* reaction RuCl₄* + Si* → RuCl₃* + SiCl* on Ru(0001) precovered with 11.8 Si per nm², slab cell with a surface area of 1.02 nm²: optB88-vdW//rev-vdW-DF2 (remark: the same calculation in rev-vdW-DF2 missed its lab check on clean surfaces' barriers; the layer has a lower arrangement that the search missed; the barrier may be too high, as the path starts above the reactants' lowest state; the surface itself rearranges; a lower path, on which other bonds change too, may exist; only an estimate, as no saddle converged) energy of the transition state less that on the clean surface, both relative to the gas 1.92 eV